Computed values

Crystal  Case  Theory  Remark  Result
aqueous oxidation of the Si-C bond of SiF3-CH3 (a cluster model of a low-k organosilicate) by H2O2 with F⁻  microsolvated by 3 additional waters, 1 M etchant with its components preassociated, oxidation via a stepwise route  DLPNO-CCSD(T)/CBS//B3LYP-D4 plus ωB97M-V/SMD solvation  this method missed its lab check; the change with temperature is unreliable  log10 of the Eyring rate per bond in s⁻¹ (80 °C, 1 mol/L of preassociated etchant) -8.5
aqueous oxidation of the Si-H bond of Si(OSiH3)3-H (a cluster model of silicon's native oxide) by HO2⁻  multistep oxidation in 1 M etchant with 3 extra explicit solvent waters  ωB97M-V/C-PCM//B3LYP-D4  this method missed its lab check; the change with temperature is unreliable; probably too high, as this functional overestimates saddles with a long O-O bond  log10 of the Eyring rate per bond in s⁻¹ (80 °C, 1 mol/L of etchant) 2.0
the aqueous cleavage of the Si-N bond of Si(OH)3-NHBH2 (a cluster model of SiBN) by H3PO4  3 further explicit waters, etchant at 1 mol/L, direct path with no adduct  LC-ωPBE-D3(BJ)/SMD//B3LYP-D4  this method missed its lab check; the change with temperature is unreliable; ωB97M-V's Si-N barriers are far below those from measured etch rates  log10 of the Eyring rate per bond in s⁻¹ (80 °C, 1 mol/L of etchant) -4.0; log10 of the Eyring rate per bond in s⁻¹ (160 °C, 1 mol/L of etchant) -2.7
the aqueous cleavage of the Si-O bond of Si(OSiH3)2(OH)-OSiH3 (a cluster model of SiO2) by water  3 further explicit waters, in pure water, associative path  r2SCAN-D4/SMD//B3LYP-D4  this method missed its lab check; the change with temperature is unreliable  log10 of the Eyring rate per bond in s⁻¹ (80 °C, in pure water) 0.7; log10 of the Eyring rate per bond in s⁻¹ (160 °C, in pure water) 1.2
hydrolytic cleavage of the silicon–oxygen bond of the SiO2 model compound SiF3-OSiH3 facilitated by aqueous H2SO4  3 more waters included explicitly, 1 mol dm⁻³ etchant with its components already associated, proceeds associatively  r2SCAN-D4/SMD//B3LYP-D4  this method missed its lab check; the change with temperature is unreliable  log10 of the Eyring rate per bond in s⁻¹ (80 °C, 1 mol/L of preassociated etchant) 4.5; log10 of the Eyring rate per bond in s⁻¹ (160 °C, 1 mol/L of preassociated etchant) 4.3
aqueous Si(OSiH3)(OH)2-OH + HF + H3O⁺ reaction (Si–O cleavage, SiO2 cluster model)  3 more waters included explicitly, 1 mol dm⁻³ etchant with its components already associated, proceeds associatively  LC-ωPBE-D3(BJ)/SMD//B3LYP-D4  this method missed its lab check; the change with temperature is unreliable  log10 of the Eyring rate per bond in s⁻¹ (80 °C, 1 mol/L of preassociated etchant) 0.9
Si–N bond cleavage by H2O, aided by H2PO4⁻(aq), in the Si(NH2)3-NH2 cluster model of silicon nitride  3 extra explicit H2O, [etchant] = 1 M, associative pathway  PBE0-D3(BJ)/SMD//B3LYP-D4  this method missed its lab check; the change with temperature is unreliable; ωB97M-V's Si-N barriers are far below those from measured etch rates  log10 of the Eyring rate per bond in s⁻¹ (80 °C, 1 mol/L of etchant) 1.2; log10 of the Eyring rate per bond in s⁻¹ (160 °C, 1 mol/L of etchant) 3.3
the aqueous cleavage of the Zn-O bond of Zn(OH)(H2O)2-OSn(OH)3 (a cluster model of an oxide of In, Ga, Zn or Sn, such as IGZO or ITO) by HF  3 further explicit waters, etchant at 1 mol/L, a path on which the metal first binds the new group  LC-ωPBE-D3(BJ)/SMD//B3LYP-D4  this method missed its lab check; the change with temperature is unreliable; the metal has fewer neighbors than in many solids, so may react far more easily than its film; the metal may hold too few waters; ωB97M-V's barriers on metals are below measured ones; forms with a further bridge, which can be much lower, were left out  log10 of the Eyring rate per bond in s⁻¹ (80 °C, 1 mol/L of etchant) 6.1